[r2SCAN] lanthanum cobalt indium sulfide La₃CoInS₇ (P6₃): maximum integrated spin magnetization within an atomic sphere = 2.47 μ_B, altermagnetic stabilisation energy, min E_other − min E_AM = -9.1 meV per magnetic atom